crystal; symmetry; system; theory; closest N-B contact [Å]; closest N-Hf contact [Å]; shortest distance from N to any B site of the undistorted host lattice [Å]; N hop length [Å]
HfB2; P6/mmm, hexagonal; N hopping between interstitial positions, highest-energy TS for 3D migration, N coordination: 2 B + 3 Hf; r²SCAN; 1.55; 1.98; 1.62; 0.93